Calculations on CaCu2Al (space group R3m) with SevenNet-0 (machine-learned potential) yield a lowest zone-center optical phonon frequency (negative if imaginary) of 59.09 cm⁻¹.
With PBEsol, we obtain for AuAg4In (space group P3m1) a lowest zone-center optical phonon frequency (negative if imaginary) of 35.41 cm⁻¹.
Calculations on Hf6CN5 (space group Cmmm) with PBEsol yield a lowest zone-center optical phonon frequency (negative if imaginary) of 128.7 cm⁻¹.
Calculations on Zn3TiSc2 (space group P4/mmm) with PET-MAD-S 1.6 (machine-learned potential) yield a lowest zone-center optical phonon frequency (negative if imaginary) of 105.1 cm⁻¹.
With LDA, we obtain for In4AlP5 (space group I-4m2) a lowest zone-center optical phonon frequency (negative if imaginary) of 55.33 cm⁻¹.
With PET-OMat-S (machine-learned potential), we obtain for IrRh2Ni2Al5 (space group P4/mmm) a lowest zone-center optical phonon frequency (negative if imaginary) of 68.76 cm⁻¹.
With MACE-MPA-0+D3(BJ) (machine-learned potential), we obtain for Y2O2BrI (space group P4mm) (remark: doubtful: it relaxed to a cell whose proportions differ from the given one's by over 8%) a lowest zone-center optical phonon frequency (negative if imaginary) of 71.78 cm⁻¹.
With EAM (force field), we obtain for Cu4Ag3 (space group Cm) a lowest zone-center optical phonon frequency (negative if imaginary) of 75.90 cm⁻¹.
With MACE-MPA-0 (machine-learned potential), we obtain for ZnHgSeTe (space group Pmn21) a lowest zone-center optical phonon frequency (negative if imaginary) of 23.44 cm⁻¹.
With PET-OMat-S (machine-learned potential), we obtain for ZrTaSi (space group I4/mmm) a lowest zone-center optical phonon frequency (negative if imaginary) of 129.4 cm⁻¹.
With PET-OMat-S (machine-learned potential), we obtain for Cu4MnTe4 (space group I-42m) a lowest zone-center optical phonon frequency (negative if imaginary) of 54.34 cm⁻¹.
Calculations on MnIrCoAl (space group F-43m) with SevenNet-0 (machine-learned potential) yield a lowest zone-center optical phonon frequency (negative if imaginary) of 118.2 cm⁻¹.
With PET-OMat-S (machine-learned potential), we obtain for Al2Ni3Co2 (space group C2/m) a lowest zone-center optical phonon frequency (negative if imaginary) of 132.3 cm⁻¹.
Calculations on Y3CBi (space group P4/mbm) with PET-OMAD-S (machine-learned potential) (remark: doubtful) yield a lowest zone-center optical phonon frequency (negative if imaginary) of 82.80 cm⁻¹.
With PET-OMAD-S (machine-learned potential), we obtain for Zn5SrBa4 (space group P4/mmm) a lowest zone-center optical phonon frequency (negative if imaginary) of 30.42 cm⁻¹.
With PBEsol, we obtain for GaCo3Fe2 (space group P-3m1) a lowest zone-center optical phonon frequency (negative if imaginary) of 102.9 cm⁻¹.
Calculations on GaLa2Te (space group R-3m) with PBEsol yield a lowest zone-center optical phonon frequency (negative if imaginary) of 94.98 cm⁻¹.
With PBEsol, we obtain for OsK2RbO4 (space group I-4m2) a lowest zone-center optical phonon frequency (negative if imaginary) of -212.4 cm⁻¹.
Calculations on GaNi4Zr2Sb (space group P-3m1) with MACE-MPA-0 (machine-learned potential) yield a lowest zone-center optical phonon frequency (negative if imaginary) of 100.2 cm⁻¹.
Calculations on Al3ZnCo2 (space group P4/mmm) with SevenNet-0 (machine-learned potential) (remark: doubtful: it relaxed to a cell whose proportions differ from the given one's by over 8%) yield a lowest zone-center optical phonon frequency (negative if imaginary) of 45.92 cm⁻¹.
Calculations on VIr8Ni2 (space group C2/m) with PBEsol yield a lowest zone-center optical phonon frequency (negative if imaginary) of 104.1 cm⁻¹.
Calculations on CrGe2 (space group Pnma) with r2SCAN yield a lowest zone-center optical phonon frequency (negative if imaginary) of 114.7 cm⁻¹.
With MACE-MPA-0 (machine-learned potential), we obtain for Sn2Rh (space group Fm-3m) a lowest zone-center optical phonon frequency (negative if imaginary) of 125.4 cm⁻¹.
Calculations on SnPtS2Te2 (space group Imm2) with PBEsol yield a lowest zone-center optical phonon frequency (negative if imaginary) of 46.23 cm⁻¹.
Calculations on Cu3Pt3Co (space group R3m) with MACE-MPA-0 (machine-learned potential) yield a lowest zone-center optical phonon frequency (negative if imaginary) of 31.00 cm⁻¹.
Calculations on Sn2Ni2Sr2N (space group C2/m) with PBEsol yield a lowest zone-center optical phonon frequency (negative if imaginary) of 92.33 cm⁻¹.
Calculations on CsInVCl6 (space group P312) with MACE-MPA-0 (machine-learned potential) (remark: not the ground state) yield a lowest zone-center optical phonon frequency (negative if imaginary) of 44.02 cm⁻¹.
With PET-OMAD-S (machine-learned potential), we obtain for BiCuSr (space group P-6m2) a lowest zone-center optical phonon frequency (negative if imaginary) of 58.42 cm⁻¹.
Calculations on Zn5TiZr4 (space group P4/mmm) with PBEsol yield a lowest zone-center optical phonon frequency (negative if imaginary) of 66.38 cm⁻¹.
With PBEsol, we obtain for Ga2Cu3Mg (space group P63/mmc) a lowest zone-center optical phonon frequency (negative if imaginary) of 46.41 cm⁻¹.
With MACE-MPA-0 (machine-learned potential), we obtain for Pd8PtAs2 (space group C2/m) a lowest zone-center optical phonon frequency (negative if imaginary) of 52.54 cm⁻¹.
With PBEsol, we obtain for Y2SrF8 (space group C2) a lowest zone-center optical phonon frequency (negative if imaginary) of 80.29 cm⁻¹.